Calculated properties

[DFT (r2SCAN)] MgMo4Rh5 in P4/mmm: mean Bader basin volume (Mg) = 5.3 Å³, mean Bader basin volume (Mo) = 13.4 Å³, mean Bader basin volume (Rh) = 17.3 Å³
[r2SCAN+rVV10] KMgAuSe2 in Cmme: mean Bader basin volume (K) = 22.8 Å³, mean Bader basin volume (Mg) = 6.3 Å³, mean Bader basin volume (Au) = 28.2 Å³, mean Bader basin volume (Se) = 37.6 Å³
[DFT (r2SCAN)] Ti4TaNi5Sn5 in R3m: mean Bader basin volume (Ti) = 11.3 Å³, mean Bader basin volume (Ta) = 16.2 Å³, mean Bader basin volume (Ni) = 16.7 Å³, mean Bader basin volume (Sn) = 22.8 Å³
[r2SCAN+rVV10] Cs3AuCl2 in Immm: mean Bader basin volume (Cs) = 39.9 Å³, mean Bader basin volume (Au) = 49.5 Å³, mean Bader basin volume (Cl) = 40.0 Å³